* low quartz (SiO2), H–Sn defect pair (H_i–Sn_Si), charge +1, C1 symmetry, local vibrational mode: the 2nd highest of 2, a bend or wag of H across its bond to O: RPBE at r²SCAN's lattice (remark: may lie within the host's longitudinal optical band) harmonic wavenumber 1213 cm-1
* Si(001)-2×1 surface without adsorbates, band of the umbrella of CH3 bonded to Si (one mode per cell) at the reacting site after the step SiH3CH3(g) → SiH2CH3* + H* (at the two atoms of one dimer (bare Si and bare Ge)), 2.4 nm² cell: rev-vdW-DF2 (remark: the product may have lower forms) harmonic wavenumber 1235 cm-1